DFT results

In<sub>7</sub>LaSe<sub>20</sub> (Cm, No. 8) | r2SCAN+rVV10 | theoretical band gap: 1.0 eV
VNaCs<sub>2</sub>O<sub>4</sub> (P2<sub>1</sub>/m, No. 11) | r2SCAN+rVV10 | energy of formation: -2.4 eV per atom
ZnBeSi2N4 (I-4) | the study of doping limits (r2SCAN, against HSE06's band edges) | n-type doping limit below the conduction-band bottom: 0.57 eV | p-type doping limit above the valence-band top: 2.01 eV | higher doping limit: 2.01 eV
Cd<sub>3</sub>Hg<sub>2</sub>SeS<sub>4</sub> (I-4m2, No. 119) | HSE | theoretical least direct gap: 1.04 eV | theoretical band gap with spin-orbit coupling: 0.98 eV
AlCsSe<sub>2</sub> (C2/c, No. 15) | r2SCAN+rVV10 | net moment: 0.0 μB per atom
VMo4Si3 (I4/mcm), (110) surface | RPBE (remark: on (110), nearest to Mo) | barrier to splitting adsorbed H2 in RPBE: 0.17 eV | transition-state energy for splitting H2 in RPBE: -0.13 eV
Ga<sub>2</sub>CaSb<sub>2</sub> (R-3m, No. 166) | r²SCAN | energy of the cheapest swap of two unlike atoms: 1.59 eV
Mg2HgSe3 (Cmc21) | r²SCAN | theoretical least direct gap: 1.88 eV
NaPtCu (P4/nmm) | r2SCAN+rVV10 | shear modulus: 13 GPa | Young's modulus: 36 GPa
CuAuGa2Te2Se2 (C2) | HSE | theoretical least direct gap: 0.74 eV | theoretical band gap with spin-orbit coupling: 0.59 eV
Sr<sub>2</sub>GeSe<sub>4</sub>(010) surface (P2<sub>1</sub>/m, No. 11) | r2SCAN+rVV10 | surface energy: 0.4 J/m²
orthorhombic Mn<sub>2</sub>GdO<sub>5</sub> | r2SCAN+U | shear modulus: 87 GPa | Young's modulus: 223 GPa
Pd<sub>6</sub>CeCa<sub>5</sub> (Cmmm, No. 65) | r²SCAN | net moment: 0.1 μB per atom
AlS (R3m, No. 160), interstitial N atom | the study of a defect (r2SCAN+rVV10, against HSE06's band edges) | defect's formation energy in mid-gap, under the growth that favours it: 2.99 eV | interstitial's formation energy in mid-gap, from its element: -0.37 eV
Zn<sub>2</sub>Mg<sub>6</sub>La(112) surface (P4/mmm, No. 123) | r²SCAN | surface energy: 0.8 J/m²
Cu<sub>2</sub>RbSb<sub>2</sub>(100) surface (C2/m, No. 12) | r²SCAN | adsorption energy of H2O by r2SCAN: -0.60 eV | adsorption energy of NH3 by r2SCAN: -0.43 eV | adsorption energy of H2O less that of NH3 by r2SCAN: -0.163 eV